Compound, Space group, System, Theory, Result
Ba2LaBiO6, C2/m, holes, r2SCAN + SOC, Seebeck coefficient at 300 K (doping 1e+18 per cm³) 701 μV/K; Seebeck coefficient at 300 K (doping 1e+19 per cm³) 503 μV/K; Seebeck coefficient at 300 K (doping 1e+20 per cm³) 312 μV/K; Seebeck coefficient at 300 K (doping 1e+21 per cm³) 152 μV/K
NaBa3IrO6, "R-3c, no. 167", -, DFT-r2SCAN, "rms displacement at 298 K (Na, c) 0.088 Å; rms displacement at 298 K (Na, perpendicular to c) 0.107 Å; rms displacement at 298 K (Ba, c) 0.083 Å; rms displacement at 298 K (Ba, perpendicular to c) 0.082 Å; rms displacement at 298 K (Ir, c) 0.062 Å; rms displacement at 298 K (Ir, perpendicular to c) 0.061 Å"
TiSnO4, Cm, -, DFT-r2SCAN, energy above hull 34 meV/atom; cohesive energy 5.78 eV/atom; density 5.64 g/cm³; formation energy with spin-orbit coupling -2.559 eV/atom
Mg4Se3S, Pm-3m, electrons, r2SCAN + SOC, Seebeck coefficient at 900 K (doping 1e+18 per cm³) -549 μV/K; Seebeck coefficient at 900 K (doping 1e+19 per cm³) -355 μV/K; Seebeck coefficient at 900 K (doping 1e+20 per cm³) -187 μV/K
Sr3InP3, "Pnma, no. 62", p-type conduction, HSE06 + SOC, Seebeck coefficient at 900 K (doping 1e+18 per cm³) 658 μV/K; Seebeck coefficient at 900 K (doping 1e+19 per cm³) 462 μV/K; Seebeck coefficient at 900 K (doping 1e+20 per cm³) 272 μV/K; Seebeck coefficient at 900 K (doping 1e+21 per cm³) 128 μV/K
BaNiSn3, "I4mm, no. 107", -, DFT-r2SCAN, phonon-limited resistivity at 300 K 21 μΩ cm
MgVO(AsO4), P212121, -, DFT-r2SCAN, "rms displacement at 298 K (As, a) 0.082 Å; rms displacement at 298 K (As, b) 0.088 Å; rms displacement at 298 K (As, c) 0.075 Å; rms displacement at 298 K (O, a) 0.110 Å; rms displacement at 298 K (O, b) 0.107 Å; rms displacement at 298 K (O, c) 0.099 Å"
Cu3NbTeSe3, R3m, at 600 K, DFT-r2SCAN, cubic forces at classical thermal displacements percent of harmonic 28; four phonon percent of heat carrying phonons scattering 15; tunnelling percent of conductivity 3